DFT results

r2SCAN meta-GGA predicts that Sc₇NiBr₁₂ [No. 148] has a mean free path above which phonons carry half of the heat at 300 K (Boltzmann transport, r²SCAN) of 24.4 nm and a four-phonon (4ph) share of scattering among the phonons responsible for heat transport at 300 K from the Peierls–Boltzmann equation in r2SCAN of 6.5 %.
r2SCAN+rVV10 predicts that ZnBe2S3 [Fdd2] has a mean free path above which phonons carry half of the heat at 300 K (Boltzmann transport, r²SCAN) of 347.9 nm, an average lattice thermal conductivity κL at 300 K without isotope scattering (Boltzmann transport equation, r2SCAN) of 21.29 W/m-K and a four-phonon (4ph) share of scattering among the phonons responsible for heat transport at 300 K from the Peierls–Boltzmann equation in r2SCAN of 5.0 %.
r2SCAN meta-GGA predicts that WGd₆O₁₂ [No. 148] has a mean free path above which phonons carry half of the heat at 300 K (Boltzmann transport, r²SCAN) of 45.7 nm and a four-phonon (4ph) share of scattering among the phonons responsible for heat transport at 300 K from the Peierls–Boltzmann equation in r2SCAN of 8.3 %.
r2SCAN meta-GGA predicts that InScTe₂ [No. 166] has a mean free path above which phonons carry half of the heat at 300 K (Boltzmann transport, r²SCAN) of 6.2 nm and a four-phonon (4ph) share of scattering among the phonons responsible for heat transport at 300 K from the Peierls–Boltzmann equation in r2SCAN of 23.3 %.
r2SCAN meta-GGA predicts that Ni2V2O7 [P21/c] has a mean free path above which phonons carry half of the heat at 300 K (Boltzmann transport, r²SCAN) of 71.7 nm, a four-phonon (4ph) share of scattering among the phonons responsible for heat transport at 300 K from the Peierls–Boltzmann equation in r2SCAN of 3.2 % and a κL/κL,bulk for a grain size of 50 nm (r2SCAN, 300 K) of 44.7 %.
r2SCAN meta-GGA gives CrLaTeO₆ [No. 163] a mean free path above which phonons carry half of the heat at 300 K (Boltzmann transport, r²SCAN) of 24.5 nm and a four-phonon (4ph) share of scattering among the phonons responsible for heat transport at 300 K from the Peierls–Boltzmann equation in r2SCAN of 4.5 %.
r2SCAN meta-GGA predicts that Sc3AlN2 [P63/mmc] has a mean free path above which phonons carry half of the heat at 300 K (Boltzmann transport, r²SCAN) of 23.1 nm and a four-phonon (4ph) share of scattering among the phonons responsible for heat transport at 300 K from the Peierls–Boltzmann equation in r2SCAN of 7.0 %.
r2SCAN+rVV10 predicts that W₂NbTaS₈ [No. 25] has a mean free path above which phonons carry half of the heat at 300 K (Boltzmann transport, r²SCAN) of 168.3 nm and a four-phonon (4ph) share of scattering among the phonons responsible for heat transport at 300 K from the Peierls–Boltzmann equation in r2SCAN of 4.3 %.
r2SCAN meta-GGA predicts that Mn₂BaSb₂ [No. 139] has a mean free path above which phonons carry half of the heat at 300 K (Boltzmann transport, r²SCAN) of 15.4 nm and a four-phonon (4ph) share of scattering among the phonons responsible for heat transport at 300 K from the Peierls–Boltzmann equation in r2SCAN of 16.1 %.
r2SCAN+rVV10 predicts that ordered CuTe₀.₅S₀.₅ [No. 115] has a mean free path above which phonons carry half of the heat at 300 K (Boltzmann transport, r²SCAN) of 50.6 nm and a four-phonon (4ph) share of scattering among the phonons responsible for heat transport at 300 K from the Peierls–Boltzmann equation in r2SCAN of 20.7 %.
r2SCAN+rVV10 gives AgGe₃Te₄ [No. 6] a mean free path above which phonons carry half of the heat at 300 K (Boltzmann transport, r²SCAN) of 3.5 nm and a four-phonon (4ph) share of scattering among the phonons responsible for heat transport at 300 K from the Peierls–Boltzmann equation in r2SCAN of 18.7 %.
r2SCAN meta-GGA gives europium thioaluminate [No. 66] a mean free path above which phonons carry half of the heat at 300 K (Boltzmann transport, r²SCAN) of 16.2 nm and a four-phonon (4ph) share of scattering among the phonons responsible for heat transport at 300 K from the Peierls–Boltzmann equation in r2SCAN of 8.0 %.
r2SCAN meta-GGA predicts that Ca11(CN2)2N6 [P42/mnm] has a mean free path above which phonons carry half of the heat at 300 K (Boltzmann transport, r²SCAN) of 3.5 nm, an average lattice thermal conductivity κL at 300 K without isotope scattering (Boltzmann transport equation, r2SCAN) of 1.93 W/m-K and a four-phonon (4ph) share of scattering among the phonons responsible for heat transport at 300 K from the Peierls–Boltzmann equation in r2SCAN of 37.2 %.
r2SCAN meta-GGA predicts that TlAgCdTe3 [Cm] has a mean free path above which phonons carry half of the heat at 300 K (Boltzmann transport, r²SCAN) of 87.2 nm and a four-phonon (4ph) share of scattering among the phonons responsible for heat transport at 300 K from the Peierls–Boltzmann equation in r2SCAN of 32.0 %.
r2SCAN+rVV10 predicts that ErGeH [No. 63] has a mean free path above which phonons carry half of the heat at 300 K (Boltzmann transport, r²SCAN) of 27.6 nm and a four-phonon (4ph) share of scattering among the phonons responsible for heat transport at 300 K from the Peierls–Boltzmann equation in r2SCAN of 5.6 %.
r2SCAN meta-GGA gives VHfO₄ [No. 12] a mean free path above which phonons carry half of the heat at 300 K (Boltzmann transport, r²SCAN) of 46.0 nm and a four-phonon (4ph) share of scattering among the phonons responsible for heat transport at 300 K from the Peierls–Boltzmann equation in r2SCAN of 8.7 %.
r2SCAN+rVV10 predicts that InGa7Bi8 [F-43m] has a mean free path above which phonons carry half of the heat at 300 K (Boltzmann transport, r²SCAN) of 254.8 nm, a four-phonon (4ph) share of scattering among the phonons responsible for heat transport at 300 K from the Peierls–Boltzmann equation in r2SCAN of 44.3 % and a ΔκL/κL from natural to isotopically pure composition (r2SCAN+vdW, 300 K) of 0.36 %.
r2SCAN meta-GGA predicts that GaGd₃O₆ [No. 36] has a mean free path above which phonons carry half of the heat at 300 K (Boltzmann transport, r²SCAN) of 65.1 nm and a four-phonon (4ph) share of scattering among the phonons responsible for heat transport at 300 K from the Peierls–Boltzmann equation in r2SCAN of 5.0 %.
r2SCAN+rVV10 gives SnHgCu₂Te₂Se₂ [No. 5] a mean free path above which phonons carry half of the heat at 300 K (Boltzmann transport, r²SCAN) of 57.2 nm and a four-phonon (4ph) share of scattering among the phonons responsible for heat transport at 300 K from the Peierls–Boltzmann equation in r2SCAN of 24.8 %.
r2SCAN meta-GGA gives In₂Ir₄EuGe₄ [No. 121] a mean free path above which phonons carry half of the heat at 300 K (Boltzmann transport, r²SCAN) of 57.0 nm and a four-phonon (4ph) share of scattering among the phonons responsible for heat transport at 300 K from the Peierls–Boltzmann equation in r2SCAN of 4.0 %.
r2SCAN+rVV10 gives BiCdP [No. 5] a mean free path above which phonons carry half of the heat at 300 K (Boltzmann transport, r²SCAN) of 26.5 nm and a four-phonon (4ph) share of scattering among the phonons responsible for heat transport at 300 K from the Peierls–Boltzmann equation in r2SCAN of 11.0 %.
r2SCAN+rVV10 predicts that MnSr₂S₃ [No. 62] has a mean free path above which phonons carry half of the heat at 300 K (Boltzmann transport, r²SCAN) of 24.6 nm and a four-phonon (4ph) share of scattering among the phonons responsible for heat transport at 300 K from the Peierls–Boltzmann equation in r2SCAN of 7.1 %.
r2SCAN+rVV10 predicts that Sn₂Te₃ [No. 166] has a mean free path above which phonons carry half of the heat at 300 K (Boltzmann transport, r²SCAN) of 13.8 nm and a four-phonon (4ph) share of scattering among the phonons responsible for heat transport at 300 K from the Peierls–Boltzmann equation in r2SCAN of 8.2 %.
r2SCAN+rVV10 gives HfSe₂S [No. 11] a mean free path above which phonons carry half of the heat at 300 K (Boltzmann transport, r²SCAN) of 5.5 nm, an average lattice thermal conductivity κL at 300 K without isotope scattering (Boltzmann transport equation, r2SCAN) of 2.05 W/m-K, a four-phonon (4ph) share of scattering among the phonons responsible for heat transport at 300 K from the Peierls–Boltzmann equation in r2SCAN of 23.0 % and a largest principal value of the r2SCAN BTE lattice thermal conductivity tensor at 300 K of 3.65 W/m-K.
r2SCAN+rVV10 predicts that NdSiBr [No. 164] has a mean free path above which phonons carry half of the heat at 300 K (Boltzmann transport, r²SCAN) of 30.8 nm and a four-phonon (4ph) share of scattering among the phonons responsible for heat transport at 300 K from the Peierls–Boltzmann equation in r2SCAN of 4.8 %.
r2SCAN+rVV10 gives Gd₂CaTe₄ [No. 10] a mean free path above which phonons carry half of the heat at 300 K (Boltzmann transport, r²SCAN) of 29.6 nm and a four-phonon (4ph) share of scattering among the phonons responsible for heat transport at 300 K from the Peierls–Boltzmann equation in r2SCAN of 7.9 %.
r2SCAN meta-GGA predicts that SnMg₃O [No. 221] has a mean free path above which phonons carry half of the heat at 300 K (Boltzmann transport, r²SCAN) of 7.0 nm and a four-phonon (4ph) share of scattering among the phonons responsible for heat transport at 300 K from the Peierls–Boltzmann equation in r2SCAN of 10.7 %.
r2SCAN+rVV10 gives InGeTe₃ [No. 162] a mean free path above which phonons carry half of the heat at 300 K (Boltzmann transport, r²SCAN) of 35.5 nm and a four-phonon (4ph) share of scattering among the phonons responsible for heat transport at 300 K from the Peierls–Boltzmann equation in r2SCAN of 7.5 %.
r2SCAN+rVV10 predicts that GaPr₃Te₂ [No. 70] has a mean free path above which phonons carry half of the heat at 300 K (Boltzmann transport, r²SCAN) of 42.1 nm and a four-phonon (4ph) share of scattering among the phonons responsible for heat transport at 300 K from the Peierls–Boltzmann equation in r2SCAN of 9.0 %.
r2SCAN meta-GGA gives Pt2InSe3 [P-3m1] a mean free path above which phonons carry half of the heat at 300 K (Boltzmann transport, r²SCAN) of 22.9 nm, a four-phonon (4ph) share of scattering among the phonons responsible for heat transport at 300 K from the Peierls–Boltzmann equation in r2SCAN of 9.2 % and a r2SCAN isotope effect P = (κ_pure − κ_nat)/κ_nat on the lattice thermal conductivity at 300 K of 1.53 %.
r2SCAN+rVV10 predicts that MnPt2Se6 [C2/m] has a mean free path above which phonons carry half of the heat at 300 K (Boltzmann transport, r²SCAN) of 101.8 nm and a four-phonon (4ph) share of scattering among the phonons responsible for heat transport at 300 K from the Peierls–Boltzmann equation in r2SCAN of 5.9 %.
r2SCAN+rVV10 gives AgCd2GaTe4 [Cm] a mean free path above which phonons carry half of the heat at 300 K (Boltzmann transport, r²SCAN) of 27.5 nm and a four-phonon (4ph) share of scattering among the phonons responsible for heat transport at 300 K from the Peierls–Boltzmann equation in r2SCAN of 28.0 %.